DFT results

Sc6Ru5Sn (Immm) by DFT-PBEsol => elastic-constant Debye temperature T$_{D}$ 378.1 K
RbLiH2Cl4 (I222) by PBEsol+D3 => elastic-constant Debye temperature T$_{D}$ 207.6 K
Ti4N4SO (Cm) by SevenNet-0 (machine-learned potential) => elastic-constant Debye temperature T$_{D}$ 336.0 K
SnC3Si12 (Fmm2) by PET-MAD-S 1.6 (machine-learned potential) => elastic-constant Debye temperature T$_{D}$ 614.1 K
orthorhombic Hf$_{6}$In$_{5}$Sb (Cmmm) by DFT-PBEsol => elastic-constant Debye temperature T$_{D}$ 235.6 K
monoclinic V$_{6}$C$_{5}$ (C2/m) by DFT-PBEsol => elastic-constant Debye temperature T$_{D}$ 886.5 K
monoclinic Si$_{11}$Ge (C2) by DFT-r2SCAN => elastic-constant Debye temperature T$_{D}$ 606.9 K
monoclinic BaYLiSe$_{3}$ (P2$_{1}$/m) by DFT-PBEsol => elastic-constant Debye temperature T$_{D}$ 255.1 K
monoclinic ordered LaP$_{0.8}$Sb$_{0.2}$ (C2/m) by DFT-PBEsol => elastic-constant Debye temperature T$_{D}$ 295.6 K
monoclinic Na$_{2}$HOBr (P2$_{1}$/m) by DFT-PBEsol => elastic-constant Debye temperature T$_{D}$ 264.8 K
rhombohedral Ti$_{2}$PdN (R$\bar{3}$m) by DFT-PBEsol => elastic-constant Debye temperature T$_{D}$ 498.0 K
triclinic SrAs$_{2}$Se$_{2}$S$_{2}$ (P1) by DFT-r2SCAN => elastic-constant Debye temperature T$_{D}$ 165.2 K